DFT results

r²SCAN on HSE06 geometries predicts that Tc on Sn's site in rutile SnO2 (P42/mnm) (charge 0, spin 3/2, about D2h symmetry, nucleus: Sn with 6 O at 2.06 to 2.07 Å, 3.71 Å from the atom with the most spin, mean of 4 alike, the lower in isotropic coupling's size of 2 such) (remark: the isotropic part lacks core polarization) has an a_iso(¹¹⁹Sn) of -38.0 MHz and a ¹¹⁹Sn dipolar hyperfine coupling T (A∥ = a_iso + 2T) of -1.70 MHz. rev-vdW-DF2 gives CH3OH adsorbed on the Mo(321) surface precovered with 2.7 × 10^14 CH2CHCH2/cm² (supercell area of 1.11 nm²) (remark: this method missed its lab check on clean surfaces) an adsorption energy E_ads (negative = bound) of -0.74 eV and an adsorption energy penalty vs. the clean surface (positive = weaker binding) of 0.30 eV. PBEsol on rescaled r²SCAN geometries gives a free-standing 1.25 nm diameter [0001] nanowire of Pd2Al3 (P-3m1, No. 164) (wire stoichiometry Al24Pd16, 40 atoms in the 1D unit cell) (remark: this method missed its lab check on elements' work functions) a Φ of 4.58 eV. DFT (r2SCAN) predicts that an O atom (bonded to 3 In; 3.82 Å from the defect) at an O vacancy with one H 4.2 Å away (charge -1; as H on metal; the missing O was bonded to 2 In and 2 Zn; the metals nearest to the vacant site are In at 1.6 Å, Zn at 2.0 Å, Zn at 2.5 Å, In at 3.1 Å and Zn at 3.3 Å) in amorphous In-Zn-O with In:Zn = 1:2 (remark: not checked against measurements; a learned potential made the glass; it may ionize in a larger cell; metals trap two of the electrons, and in HSE06 such forms are almost never as stable as charge +1; without the cell's charged background, about 0.2 eV higher per unit of positive charge; with the core hole its sign may differ) has an initial-state ΔBE(O 1s) vs. the O mean in the defect-free film of -0.33 eV and an initial-state chemical shift of the O 1s XPS binding energy from the same atom's defect-free value of 0.15 eV. transition-state theory on RPBE//r²SCAN+rVV10 predicts that the reaction SiH2Cl* → SiH2* + Cl* (decomposition of an adsorbed fragment; the group's Cl moves to a surface Si atom that is three or more bonds from its site, and its Si atom bonds to a surface Si atom that is two bonds from its site) at the two atoms of one dimer (Si-SiH2Cl and Si-Cl) on otherwise clean Si (001)-2×1 surface with −1.5% in-plane lattice strain (2.29 nm² supercell) (remark: r2SCAN+rVV10 missed its lab check on barriers; a state with two lone dangling bonds may have a lower, spin-polarized form; the reference surface relaxed to a lower form) has a log10 of the rate constant in s⁻¹ at 400 °C of 6.9, a log10 of the rate constant in s⁻¹ at 600 °C of 8.0, a log10 of the rate constant in s⁻¹ at 800 °C of 8.7 and a log10 of the rate constant in s⁻¹ at 1000 °C of 9.1. DFT-PBEsol gives the band of the bend of OH bonded to Si (the 2nd highest in wavenumber of 3 such; one mode per cell) at the reacting site before the step O-H* + SiH3(NiPr2) → O-SiH3* + HNiPr2 on amorphous SiO2 with 4.1 OH per nm² (1.5 nm² cell) (remark: not checked against measurements; one small patch, and a learned potential made the glass; rough, from few k-points) an IIR per cell (in-plane, x + y) of 22 km/mol. DFT (r2SCAN) gives Ba-doped m-Hf0.5Zr0.5O2 (P21/c), 3.12 cat% Ba, with 1.56% compensating O vacancies (polar-phase (111) in-plane lattice, ε∥ = -1%, this phase in its lowest-energy epitaxial orientation, single quasirandom Zr16Hf15BaO63 supercell) (remark: not checked against measurements; the monoclinic phase is strongly distorted) a total energy difference with respect to the Pca2_1 ferroelectric film of 23.1 meV per formula unit. r²SCAN+rVV10 predicts that the non-polar Pbcn phase of HfO2 with 12.5% of the cations replaced by Sc and 6.25% by W (zero stress, one Hf26Sc4W2O64 special quasirandom structure (SQS)) (remark: not checked against measurements) has a min(apc, bpc, cpc) of 4.878 angstrom, a middle pseudocubic lattice parameter of 5.194 angstrom and a longest pseudocubic lattice constant of 5.714 angstrom. BEEF-vdW on rev-vdW-DF2 geometries gives an ordered monolayer of the carboxylic acid C7H5F9O2 (R-COOH → RCOO* + ½ H2, R = 1H,1H,2H,2H-perfluorohexyl) on bare Rh(111) (remark: this kind of calculation missed its lab check) a surface density that minimises the energy per adsorbed molecule (2.3, 2.68 and 3.22 compared) of 2.68 molecules/nm². r²SCAN ΔSCF on r²SCAN+rVV10 geometries gives a C atom (in C4H11NSi; bonded to 2 H, N and C; one of 2 alike) of reacted SiH3(NEt2) (split into C4H11NSi (on O and Ru) and 2 × H (on Ru)) on Ru(0001) with one hcp-bound O atom per four top-layer Ru atoms (2×2 periodicity) (surface coverage 0.99 nm⁻²) (remark: not checked against measurements; other products may be lower) a core-level C 1s binding-energy shift (relative to C bonded to 2 H, N and C in gaseous SiH3(NEt2), after adding the adsorbate-free surface's work function) of -0.85 eV, an initial-state part of the C 1s shift (relative to C bonded to 2 H, N and C in gaseous SiH3(NEt2), after adding the adsorbate-free surface's work function) of 1.36 eV and a final-state (screening) part of the C 1s shift (relative to C bonded to 2 H, N and C in gaseous SiH3(NEt2), after adding the adsorbate-free surface's work function) of -2.21 eV. PBEsol ΔSCF on r²SCAN+rVV10 geometries gives a Cl atom (bonded to Hf of the surface; accepting an H bond from O; Cl-surface Hf 2.56 Å) of reacted Si2Cl6 (split into Cl4Si2 (on O) and 2 × Cl (on Hf)) on hydroxylated m-HfO2(-111) surface with terminal OH, bridging OH and H2O coverages of 2.3, 2.3 and 2.3 nm⁻² (surface coverage 0.76 nm⁻²) (remark: not checked against measurements; other products may be lower) a chemical shift ΔEb of the chlorine 2p3/2 binding energy relative to chlorine bonded to silicon in Si2Cl6 vapour of -3.70 eV. PBEsol on r²SCAN+rVV10 geometries predicts that TiO2 (anatase, 16 f.u.) with Ti partially replaced by 1 Zn and 2 Sb (lowest in energy of the arrangements tried, cell shape and volume relaxed, space group C2, parent anatase cell axes with a ≤ b) (remark: not checked against measurements) has an a-axis Born effective charge averaged over the Zn atoms of 2.74 e, a mean Born charge of zinc in the b direction of 2.74 e, a mean zinc Born dynamical charge along c of 2.62 e, an a-axis Born effective charge averaged over the O atoms of -2.94 e, a mean Born charge of oxygen in the b direction of -2.94 e and a mean oxygen Born dynamical charge along c of -2.63 e. optB88-vdW//rev-vdW-DF2 predicts that SiH4 adsorbed on Si-terminated tetragonal MoSi2(112) precovered with 3.6 (Cp) per nm² (1.65 nm² cell) (remark: the same calculation in rev-vdW-DF2 missed its lab check on clean surfaces; the search may have missed a lower arrangement of the layer) has an adsorption energy E_ads (negative = bound) of -0.30 eV. DFT (r2SCAN) gives a C dangling bond (backed by three Si) with the C replaced by N, near the interface of Al2O3 on 4H-SiC(0001) (in the 4H-SiC, 1.0 Å away from interface 2 with Al2O3, C face (000-1)) (remark: one site in one model; not checked against measurements) a passivation reaction energy (negative if exothermic) exchanging atoms with N2 molecules and graphite (Fermi level at mid-gap of 4H-SiC) of -2.97 eV. r²SCAN+rVV10 predicts that the reaction Hf-O + NH3 → Hf-NH2 + H-O of one molecule with one Hf-O bond in amorphous La2Hf2O7 network (for cleavage of an individual 2.03 Å Hf–O bond chosen for a low-lying transition state, target Hf bearing 6 O, departing O shared by 1 Hf and 3 La at 87°, 95° and 96° to that bond) (remark: this method missed its lab check on reaction energies; a learned potential made the glass; other bonds change too; the search is unsure in glasses with a metal; the attacked bond doesn't fully break) has a Gibbs energy of reaction ΔrG (25 °C, all partial pressures 1 bar) of 0.89 eV, a Gibbs energy of reaction ΔrG (400 °C, all partial pressures 1 bar) of 1.54 eV and a Gibbs energy of reaction ΔrG (900 °C, all partial pressures 1 bar) of 2.35 eV. DD-PBE0 on HSE06 geometries predicts that a substitutional Mn impurity at the Hf site in hafnon (HfSiO4) (charge +2, spin 5/2, about Cs symmetry, nucleus: Si with 4 O at 1.60 to 1.66 Å, 2.64 Å from the atom with the most spin) has a net spin within the atom's Voronoi cell of 0.004 electrons.